Computed values

compound & space group & case & functional & mean radial displacement of the defect's first coordination shell (positive outward) [Å] & displacement d$_{max}$ of the most displaced host atom [Å] \\
\hline
Rh$_4$CuZn$_3$ & I4/mmm & neutral Rh antisite on the Zn site (site 2 of 2), simulation box of 32 atoms & DFT (r2SCAN) & 0.035 & 0.079 \\
TaRu$_3$IrCo$_3$ & P-4m2 & neutral Ta antisite on the Co site (next to 2 Co, 2 Ir, 6 Ru and 2 Ta), simulation box of 32 atoms & DFT (r2SCAN) & 0.062 & 0.140 \\